Simulation summary

crystal; space group; method; n-type dopability limit below the conduction-band minimum (CBM) [eV]; Fermi-level limit for hole doping, measured upward from the top of the valence band [eV]
In3SbS6; P21/m; the study of doping limits (r2SCAN+rVV10, against HSE06's band edges); 0.84; 0.78